Computed values

According to HSE06, Cr on Zn's site in zinc-blende ZnS (F-43m) (remark: this method missed its lab check on levels) has an emission width at 300 K (electron capture at charge +1) of 0.39 eV. At the DD-RSH-CAM level, the Pt_In defect in ordered In₀.₅Al₀.₅P (#115) shows an emission width at 300 K (electron capture at charge 0) of 0.25 eV. According to DD-RSH-CAM, the Rh_Hf defect in ordered Hf₀.₅Zr₀.₅O₂ (#4) (ordered phase of the alloy) has an emission width at 300 K (hole capture at charge -2) of 0.76 eV. At the DD-RSH-CAM level, substitutional vanadium on the silicon site in hafnium silicate (#141) (remark: this method missed its lab check on levels) shows an emission width at 300 K (hole capture at charge -1) of 0.84 eV. According to HSE06, interstitial Ru in Zn4SeS3 (P-43m) (an ordered alloy) (remark: a lower state may be missing; this method missed its lab check on levels) has an emission width at 300 K (electron capture at charge +2) of 0.40 eV. According to DD-RSH-CAM, substitutional vanadium on the arsenic site in arsenic triselenide (#12) (Wyckoff letter i, multiplicity 4, bonded to 6 Se, mean bond length 2.68 Å) (remark: this method missed its lab check on levels) has an emission width at 300 K (hole capture at charge -1) of 0.25 eV. At the HSE06 level, substitutional vanadium on the aluminum site in YAG (YAG) (at the 16a Wyckoff position with 6 O nearest neighbours, average distance 1.92 Å) (remark: this method missed its lab check on levels) shows an emission width at 300 K (electron capture at charge +1) of 0.77 eV. At the HSE06 level, Pb on Al's site in zinc-blende AlP (F-43m) (remark: this method missed its lab check on levels) shows an emission width at 300 K (hole capture at charge 0) of 0.33 eV.